Computed values

Formula & Symmetry & System & Theory & Remark & Result \\
\hline
(0 0 1)-oriented Al₄Cu₂Co surface & #12 & 8.0 Å film & LDA & - & density of states within about 0.2 eV of the Fermi level 0.520 states/eV per atom \\
pyrite-type SiN₂ & - & point defect Ru_Si, 25% Ru & AM05 & doubtful: the moment doesn't fit the electron count, so bands are partly filled on this k-mesh & net spin moment of the cell 0.950 μB; largest spin moment on one atom 0.740 μB \\
AgBC₄N₄ & #215 & - & HLE17 & - & computed widest gap near the Fermi level 5.226 eV; computed gap between filled and empty levels 5.226 eV \\
(101̄0)-oriented Al₂Cu₃Pd₄ surface & #164 & 10.9 Å film & r2SCAN & - & surface energy 1.8 J/m2 \\
scheelite-type ScVO4 & I41/a & (101) surface, 4.4 Å film & r2SCAN & - & electron affinity 4.0 eV \\
Cd₃MgSeTe₃ & #160 & neutral point defect Cdᵢ, 32-atom cell & DD-r2SCANH & - & computed gap between filled and empty levels 0.581 eV \\
La2CoAlO6 & R-3 & (11-20) surface, 5.4 Å film & PBEsol+SOC & - & net magnetic moment 0.2 μB/atom \\
D019 InTi₃ & - & substitutional vanadium impurity at the titanium site, 1 in 18 & PET-OMat-S (machine-learned potential) & - & substitution energy 0.5 eV \\
MoW₃C₄ & #187 & - & r2SCAN+SOC & - & density of states within about 0.2 eV of the Fermi level 0.154 states/eV per atom \\
ZnCdO₂ & #8 & point defect Ga_Cd (site 4 of 4), 1 in 8 & PBEsol & - & substitution energy -2.0 eV \\
stannite-type CdCu₂GeTe₄ & - & point defect Au_Cu, 10% Au & HSE06 & - & computed widest gap near the Fermi level 0.682 eV; computed gap between filled and empty levels 0.682 eV \\
Au3SnBiSb & Cmcm & - & r2SCAN & - & mean distance from Bi to its 6 nearest neighbours 2.907 Å \\
V₂Cu₃O₈ & #14 & point defect S_O (site 1 of 4), 1 in 16 & r2SCAN+rVV10 & not the ground state & net spin moment of the cell 6 μB; largest spin moment on one atom 0.681 μB \\
Tl₂BaS₂ & #166 & point defect Zn_Tl, 1 in 14 & rVV10 & - & net spin moment of the cell 1 μB; largest spin moment on one atom 0.135 μB \\
(101̄1)-oriented RuKO₃ surface & #166 & 17.9 Å film & HSE06 & - & ionization energy 3.5 eV \\
Hf3ZrC2N2 & R3m & neutral Hf vacancy (site 3 of 3), 32-atom cell, from the pure elements & PET-MAD-S 1.6 (machine-learned potential) & - & formation energy 5.5 eV \\
Sn₂AlHf₅ & #15 & - & HSE12s & - & density of states within about 0.4 eV of the Fermi level 0.654 states/eV per atom \\
PbInTlHgBr₄ & #8 & - & r2SCAN & - & formation energy -0.9 eV/atom \\
InNbO4 & P2/c & Si substituting for In, 1 in 4 & LDA & doubtful: it includes the strain energy of another functional's geometry & substitution energy -0.6 eV \\
(0 1 0)-oriented PdZrSrTe₃ surface & #11 & 6.2 Å film & PET-OMAD-S+D3(BJ) (machine-learned potential) & - & surface energy 1.2 J/m2 \\
(0 0 1)-oriented Pt₂ZrHfLa₂ surface & #72 & 9.3 Å film & HSE06 & - & density of states within about 0.2 eV of the Fermi level 0.806 states/eV per atom \\
Pd₃Ta & - & film with its surfaces parallel to the (101̄0) planes, about 14 Å thick ({10-10} on the underlying hexagonal axes), with Au for the outermost Pd & HSE06 & - & density of states within about 0.2 eV of the Fermi level 0.443 states/eV per atom \\
Ti3Ir2NiInAl2 & Amm2 & - & PBEsol & - & density of states within about 0.4 eV of the Fermi level 0.482 states/eV per atom \\
Nb₃Se₄ & #176 & point defect La_Nb, 1 in 12 & optB88-vdW & - & density of states within about 0.4 eV of the Fermi level 0.412 states/eV per atom \\